Calculated properties

At the DFT (PBEsol) level, zirconium atoms randomly occupying silicon lattice sites in ZrSi (Cmcm) (6.2 defects per 100 lattice sites, i.e. 12% of the Si sublattice) shows an electronic density of states at the Fermi energy, N(EF) of 0.53 states/(eV atom).
At the DFT (PBEsol) level, the amorphous phase of CoSi2 (from a melt-quench simulation) (remark: not fully relaxed; a learned potential made the glass) shows a D(EF) of 0.35 states/(eV atom) and an energy above the Fm-3m crystal of 0.282 eV/atom.
According to PBEsol on rescaled r2SCAN geometries, a free-standing 0.55 nm diameter [110] nanowire of Ag (Fm-3m) (4 atoms per repeat) has an electronic density of states at the Fermi energy, N(EF) of 0.260 states/(eV atom).
According to DFT (PBEsol), niobium atoms randomly occupying silicon lattice sites in NbSi2 (P6222) (12.2 defects per 100 lattice sites, i.e. 18% of the Si sublattice) has an electronic density of states at the Fermi energy, N(EF) of 0.47 states/(eV atom).
At the DFT (PBEsol) level, randomly placed Ni vacancies in NiAl (Pm-3m) (11.8 per 100 lattice sites, or 24% of the Ni sites) shows an electronic density of states at the Fermi energy, N(EF) of 0.38 states/(eV atom).
At the r2SCAN meta-GGA level, a substrate-free layer, 0.75 nm thick, parallel to the (101) plane of CuAl2 (I4/mcm) (12 atomic layers, Al termination top and bottom, bulk-truncated d12(Al–Cu) = 0.34 Å) shows an electronic density of states at the Fermi energy, N(EF) of 0.297 states/(eV atom).
According to r2SCAN meta-GGA, a substrate-free layer, 0.73 nm thick, parallel to the (111) plane of Mo (Im-3m) (8 layers of atoms, upper face decorated with ordered hydrogen adatoms at an areal density of 5.8 nm⁻²) has a DOS at EF per conductor atom of 0.751 states/(eV atom).
At the r2SCAN meta-GGA level, a free-standing 1.75 nm thick (0001) film of MoP (P-6m2) (11 atomic layers, both faces P-terminated) shows an electronic density of states at the Fermi energy, N(EF) of 0.474 states/(eV atom).